When the helium–germanium neutral-atom pair in isolation (lowest-energy state found, with respect to the isolated atoms) is calculated with scalar-relativistic r2SCAN (remark: not checked against measurements), the energy relative to the separated atoms at R = 0.3 Å is 537.4 eV, the energy relative to the separated atoms at R = 0.35 Å is 369.5 eV, the energy relative to the separated atoms at R = 0.4 Å is 265.8 eV, the energy relative to the separated atoms at R = 0.45 Å is 197.8 eV, the energy relative to the separated atoms at R = 0.5 Å is 150.5 eV and the energy relative to the separated atoms at R = 0.6 Å is 89.78 eV.